Calculated properties

As3Ga6N2P in P31m, No. 157 by DFT-PBEsol (remark: doubtful: it includes the strain energy of another functional's geometry) → ΔH_mix relative to Ga2PAs (P3m1) and Ga2NAs (P3m1) -18.54 meV/atom